Computed values

LaNiZn (space group C2/m)
functional: r2SCAN
DOS at E$_F$: 0.64 per eV per atom

MnAgZn$_2$ (space group Fm$\bar{3}$m)
functional: r2SCAN
DOS at E$_F$: 0.33 per eV per atom

Sr$_2$YAu$_4$Ga$_3$ (space group P$\bar{4}$m2)
functional: r2SCAN
DOS at E$_F$: 0.44 per eV per atom

Ag$_2$AuZn$_8$ (space group C2/m)
functional: r2SCAN
DOS at E$_F$: 0.24 per eV per atom

Ti$_4$Pt$_2$O (space group Fd$\bar{3}$m)
functional: r2SCAN
DOS at E$_F$: 0.76 per eV per atom

Ca$_3$ZrRh$_4$ (space group P4/mmm)
functional: r2SCAN
DOS at E$_F$: 0.38 per eV per atom

MoPd$_3$Pt$_4$ (space group I4/mmm)
functional: r2SCAN
DOS at E$_F$: 0.85 per eV per atom

ScMg$_4$Zr$_2$ (space group I4/mmm)
functional: r2SCAN
DOS at E$_F$: 0.79 per eV per atom